Calculated properties

formula	symmetry	system	functional	result
Sc<sub>4</sub>Zr (110)	#87	slab thickness = 10.1 Å	DFT-r2SCAN	avg. NN distance r<sub>NN</sub> 3.116 Å; film thickness (nucleus to nucleus) 8.992 Å; shortest interatomic contact 3.064 Å
BaIn<sub>2</sub>Ir<sub>4</sub>Sn<sub>4</sub> (001)	#121	slab thickness = 9.6 Å	DFT-r2SCAN	avg. NN distance r<sub>NN</sub> 2.678 Å; film thickness (nucleus to nucleus) 8.713 Å; shortest interatomic contact 2.548 Å
Ca3Zn2Ga	P-3m1	(10-10) surface, 13.3 Å film	DFT-PBEsol	avg. NN distance r<sub>NN</sub> 3.035 Å; film thickness (nucleus to nucleus) 11.90 Å; shortest interatomic contact 2.912 Å
AgCdGaTe3	Cm	(010) surface, 6.7 Å film	DFT-HSE06	avg. NN distance r<sub>NN</sub> 2.647 Å; film thickness (nucleus to nucleus) 5.048 Å; shortest interatomic contact 2.534 Å
Rh<sub>2</sub>CoCu<sub>2</sub>Al<sub>5</sub> (010)	#38	slab thickness = 8.3 Å	DFT-PBEsol	avg. NN distance r<sub>NN</sub> 2.489 Å; film thickness (nucleus to nucleus) 6.783 Å; shortest interatomic contact 2.400 Å
ordered Cd<sub>0.75</sub>Zn<sub>0.25</sub>S<sub>0.25</sub>Te<sub>0.75</sub> (11-20)	#160	slab thickness = 6.6 Å	DFT-HSE06	avg. NN distance r<sub>NN</sub> 2.618 Å; film thickness (nucleus to nucleus) 5.023 Å; shortest interatomic contact 2.467 Å
Hf<sub>2</sub>AlB<sub>6</sub> (10-10)	#191	slab thickness = 4.6 Å	DFT-r2SCAN	avg. NN distance r<sub>NN</sub> 1.930 Å; film thickness (nucleus to nucleus) 3.145 Å; shortest interatomic contact 1.648 Å
BaBi<sub>2</sub>O<sub>6</sub> (11-20)	#162	slab thickness = 5.6 Å	DFT-HSE06	avg. NN distance r<sub>NN</sub> 2.076 Å; film thickness (nucleus to nucleus) 4.825 Å; shortest interatomic contact 1.933 Å
CaAuSb	P63mc	(10-10) surface, 8.1 Å film	DFT-r2SCAN	avg. NN distance r<sub>NN</sub> 2.801 Å; film thickness (nucleus to nucleus) 6.617 Å; shortest interatomic contact 2.633 Å
Ca<sub>2</sub>YGa<sub>6</sub>	-	film, in (10-10) orientation,, approximately 13 Å in thickness, {11-20}-oriented in the parent hexagonal frame, scandium in place of the outermost calcium	DFT-PBEsol	avg. NN distance r<sub>NN</sub> 2.712 Å; out-of-plane distance between the outermost atoms 11.20 Å; nearest-neighbour distance from a substitution site to the rest of the slab 2.970 Å
RhPd (11-20)	#156	slab thickness = 6.8 Å	DFT-r2SCAN	avg. NN distance r<sub>NN</sub> 2.611 Å; film thickness (nucleus to nucleus) 5.416 Å; shortest interatomic contact 2.527 Å
KICl<sub>2</sub> (11-20)	#194	slab thickness = 7.5 Å	DFT-r2SCAN	avg. NN distance r<sub>NN</sub> 2.701 Å; film thickness (nucleus to nucleus) 4.882 Å; shortest interatomic contact 2.564 Å